First-principles data

MS0 run on trigonal NaScW₂O₈ in P3̄m1, trigonal finished: calculated band gap = 4.50 eV
r²SCAN run on rhombohedral ordered Mg₀.₂₅Hg₀.₂₅Cd₀.₅Te in R3m, rhombohedral, on the lattice of MgHgZn2Te4 finished: calculated band gap = 1.05 eV
GGA-PBEsol run on cubic HfCu₄Zn in F4̄3m, cubic, -1.5% uniaxial strain along [110] finished: calculated band gap = 0.00 eV
MVS run on stannite-type Cu₂HgSnSe₄, +2% biaxial strain in the (001) plane finished: calculated band gap = 0.20 eV [measured: unstrained Cu2HgSnSe4 (stannite, I-42m): band gap = 0.17 eV (300 K, direct)]
HSE run on cubic MgZrRuRh in P4̄3m, cubic finished: calculated band gap = 0.00 eV
vdW-DF2 run on orthorhombic BaAlCuS₃ in Cmcm, orthorhombic finished: calculated band gap = 0.71 eV
HSE run on CrPb2 in P6222 finished: calculated band gap = 0.00 eV
rev-vdW-DF2 run on monoclinic SnPt₂O₆ in C2/m, monoclinic, +4.5% shear strain between [001] and [010] finished: calculated band gap = 1.42 eV
LDA run on tetragonal CdCu₂I₄ in I4̄2m, tetragonal finished: calculated band gap = 1.29 eV
HSE run on CoMn2TiO6 in R3 finished: calculated band gap = 2.67 eV
HSE06+D3(BJ) run on monoclinic ZrSnSSe₃ in Cm, monoclinic, +0.8% biaxial strain in the (100) plane (remark: doubtful) finished: calculated band gap = 0.26 eV
LDA run on LaAuSn in P63mc finished: calculated band gap = 0.00 eV
GGA-PBEsol run on rhombohedral Y₃AlO₆ in R3, rhombohedral, at 9 GPa finished: calculated band gap = 4.62 eV
r²SCANh run on hexagonal CaPdO₃ in P6₃mc, hexagonal finished: calculated band gap = 2.91 eV
HSE03 run on cinnabar-type HgTe finished: calculated band gap = 1.17 eV [measured: HgTe (phase not stated): band gap = 0.0 eV (zero-gap material)]
HSE run on Na2MnSnSe4 in I-4, -2.4% uniaxial strain along [001] finished: calculated band gap = 2.12 eV
PBEsol+DMFT run on orthorhombic NbW in Cmmm, orthorhombic finished: calculated band gap = 0.00 eV
GGA-PBEsol run on orthorhombic TiPt₃Li₂ in Cmmm, orthorhombic finished: calculated band gap = 0.00 eV
MS-PBEl run on tetragonal SnCl₂F in I4/mmm, tetragonal, on the lattice of PbCl2F finished: calculated band gap = 1.97 eV
TASK run on hexagonal Mg₂Lu₂O₅ in P6₃/mmc, hexagonal finished: calculated band gap = 4.50 eV
AM05 run on cubic SrMn₇O₁₂ in Im3̄, cubic finished: calculated band gap = 0.00 eV
TASK run on tetragonal BaPbTe₂ in P4/mmm, tetragonal finished: calculated band gap = 2.06 eV
r²SCAN run on orthorhombic NbMoTe₄ in Amm2, orthorhombic, +1.6% uniaxial strain along [100] finished: calculated band gap = 0.00 eV
DD-r²SCANH run on beta-Bi₂O₃ finished: calculated band gap = 2.98 eV [measured: band gap = 2.58 eV (β, indirect)]